compound  symmetry  case  theory  energy difference ΔE with respect to the P1 arrangement having 58% dissimilar-atom pairs [meV per atom]
Fe2Si8As3P5  P1, triclinic  42% unlike-species pairs, P1 ordering  GGA-PBEsol  0.889